rhombohedral La-Sc-Mg compound LaSc2Mg9 [#166] by r2SCAN => quadrupole coupling size (Sc) 2.63 MHz, highest NQR line (Sc) 0.564 MHz
tetragonal strontium magnesium gold silicide (SrMg2AuSi) [#107] by r2SCAN => quadrupole coupling size (Mg) 1.43 MHz, highest NQR line (Mg) 0.381 MHz, field gradient Vzz (Si) 2.06 ×10²¹ V/m², field gradient's asymmetry (Si) 0.00
tetragonal SrYbH2Cl2 [#99] by r2SCAN => quadrupole coupling size (H) 0.0028 MHz, highest NQR line (H) 0.0022 MHz
monoclinic rubidium copper thorium selenide (Rb2Cu2ThSe4) [#12] by r2SCAN+rVV10 => quadrupole coupling size (Cu) 7.58 MHz, highest NQR line (Cu) 4.08 MHz, field gradient Vzz (Th) 10.2 ×10²¹ V/m², field gradient's asymmetry (Th) 0.38, quadrupole coupling size (Th) 764 MHz, highest NQR line (Th) 223 MHz
monoclinic SiTeI [#12] by r2SCAN+rVV10 => quadrupole coupling size (I) 1282 MHz, highest NQR line (I) 384 MHz
rhombohedral ZnTiMo(PO4)3 [#161] by r2SCAN+U => quadrupole coupling size (Ti) 1.10 MHz, highest NQR line (Ti) 0.236 MHz, field gradient Vzz (Mo) 2.32 ×10²¹ V/m², field gradient's asymmetry (Mo) 0.00, quadrupole coupling size (Mo) 1.24 MHz, highest NQR line (Mo) 0.371 MHz
Sc4PdCu2In [R-3m] by r2SCAN => quadrupole coupling size (Cu) 0.355 MHz, highest NQR line (Cu) 0.177 MHz, field gradient Vzz (In) -3.15 ×10²¹ V/m², field gradient's asymmetry (In) 0.00, quadrupole coupling size (In) 58.8 MHz, highest NQR line (In) 9.79 MHz
Pa2MgSb2N2 [C2/m] by r2SCAN => quadrupole coupling size (Sb) 16.1 MHz, highest NQR line (Sb) 4.44 MHz, field gradient Vzz (N) 1.66 ×10²¹ V/m², field gradient's asymmetry (N) 0.07, quadrupole coupling size (N) 0.822 MHz, highest NQR line (N) 0.631 MHz
kieserite-type MnSeO4·H2O by r2SCAN+U => quadrupole coupling size (H) 0.219 MHz, highest NQR line (H) 0.169 MHz, field gradient Vzz (Se) -1.91 ×10²¹ V/m², field gradient's asymmetry (Se) 0.77
KSrBe2(BO3)2F [P63/m] by r2SCAN => quadrupole coupling size (O) 4.03 MHz, highest NQR line (O) 1.07 MHz, field gradient Vzz (F) 9.40 ×10²¹ V/m², field gradient's asymmetry (F) 0.00
tetragonal RbMoO(PO4)Cl [#129] by r2SCAN+U => quadrupole coupling size (Cl) 8.72 MHz, highest NQR line (Cl) 4.36 MHz
ZrTaCo2Ir2Zn2 [P-4m2] by r2SCAN => quadrupole coupling size (Co) 5.62 MHz, highest NQR line (Co) 1.14 MHz
tetragonal Sc-Hf-Zn compound Sc3HfZn2 [#123] by r2SCAN => quadrupole coupling size (Zn) 2.74 MHz, highest NQR line (Zn) 0.823 MHz
monoclinic calcium cobalt nickel carbide (Ca4Co2NiC5) [#12] by r2SCAN => quadrupole coupling size (Ni) 24.1 MHz, highest NQR line (Ni) 12.1 MHz
tetragonal barium strontium hafnium oxide (BaSrHf2O6) [#121] by r2SCAN => quadrupole coupling size (Sr) 30.3 MHz, highest NQR line (Sr) 5.04 MHz, field gradient Vzz (Hf) 0.022 ×10²¹ V/m², field gradient's asymmetry (Hf) 0.00, quadrupole coupling size (Hf) 1.78 MHz, highest NQR line (Hf) 0.382 MHz
Cs2KNiBr6 [P-3m1] by r2SCAN+U+rVV10 => quadrupole coupling size (K) 3.34 MHz, highest NQR line (K) 1.67 MHz, field gradient Vzz (Ni) 0.06 ×10²¹ V/m², field gradient's asymmetry (Ni) 0.00, quadrupole coupling size (Ni) 0.250 MHz, highest NQR line (Ni) 0.125 MHz
Ca2HfTiN4 [P2/m] by r2SCAN => quadrupole coupling size (Ti) 5.66 MHz, highest NQR line (Ti) 1.11 MHz
orthorhombic C10H10BCl2F4Mo [#59] by r2SCAN+rVV10 => quadrupole coupling size (B) 0.049 MHz, highest NQR line (B) 0.027 MHz, field gradient Vzz (Cl) 18.6 ×10²¹ V/m², field gradient's asymmetry (Cl) 0.24, quadrupole coupling size (Cl) 36.8 MHz, highest NQR line (Cl) 18.6 MHz
tetragonal Nb-V-Ru compound NbV2Ru3 [#123] by r2SCAN => quadrupole coupling size (V) 1.92 MHz, highest NQR line (V) 0.411 MHz
CsRbPdF4 [Pmmm] by r2SCAN => quadrupole coupling size (Rb) 8.46 MHz, highest NQR line (Rb) 4.75 MHz, field gradient Vzz (F) 14.6 ×10²¹ V/m², field gradient's asymmetry (F) 0.06
tetragonal Ti-Cu-Al compound TiCuAl2 [#123] by r2SCAN => quadrupole coupling size (Cu) 2.55 MHz, highest NQR line (Cu) 1.27 MHz, field gradient Vzz (Al) -0.70 ×10²¹ V/m², field gradient's asymmetry (Al) 0.00, quadrupole coupling size (Al) 2.47 MHz, highest NQR line (Al) 0.742 MHz
tetragonal Ti-Mo-Co compound Ti3MoCo2 [#123] by r2SCAN => quadrupole coupling size (Co) 27.2 MHz, highest NQR line (Co) 5.83 MHz
Hf2NbAg [P4/mmm] by r2SCAN => quadrupole coupling size (Nb) 83.1 MHz, highest NQR line (Nb) 13.8 MHz, field gradient Vzz (Ag) -9.49 ×10²¹ V/m², field gradient's asymmetry (Ag) 0.00
monoclinic BaLaSb2S6 [#14] by r2SCAN+rVV10 => quadrupole coupling size (La) 33.9 MHz, highest NQR line (La) 6.82 MHz
rhombohedral manganese palladium telluride (MnPdTe6) [#148] by r2SCAN+rVV10 => quadrupole coupling size (Pd) 15.2 MHz, highest NQR line (Pd) 4.55 MHz, field gradient Vzz (Te) -21.1 ×10²¹ V/m², field gradient's asymmetry (Te) 0.73
LaScGa4 [P6/mmm] by r2SCAN => quadrupole coupling size (Sc) 5.50 MHz, highest NQR line (Sc) 1.18 MHz, field gradient Vzz (Ga) 3.40 ×10²¹ V/m², field gradient's asymmetry (Ga) 0.00, quadrupole coupling size (Ga) 14.1 MHz, highest NQR line (Ga) 7.03 MHz
La6CoRh2Pd [R3] by r2SCAN => quadrupole coupling size (Pd) 103 MHz, highest NQR line (Pd) 30.8 MHz
tetragonal cesium lithium gold chloride (Cs2LiAuCl6) [#139] by r2SCAN+rVV10 => quadrupole coupling size (Li) 0.317 MHz, highest NQR line (Li) 0.159 MHz
Ac2MnInO6 [C2/m] by r2SCAN+U => quadrupole coupling size (In) 163 MHz, highest NQR line (In) 26.8 MHz, field gradient Vzz (Ac) 21.3 ×10²¹ V/m², field gradient's asymmetry (Ac) 0.90
monoclinic Y4GeAs2S [#10] by r2SCAN => quadrupole coupling size (S) 2.01 MHz, highest NQR line (S) 1.07 MHz
hexagonal zirconium manganese tin germanide (ZrMn6Sn4Ge2) [#191] by r2SCAN => quadrupole coupling size (Mn) 34.2 MHz, highest NQR line (Mn) 9.40 MHz, field gradient Vzz (Ge) -7.91 ×10²¹ V/m², field gradient's asymmetry (Ge) 0.00, quadrupole coupling size (Ge) 37.5 MHz, highest NQR line (Ge) 6.24 MHz
orthorhombic zirconium manganese nitride (Zr4MnN2) [#63] by r2SCAN => quadrupole coupling size (N) 0.266 MHz, highest NQR line (N) 0.251 MHz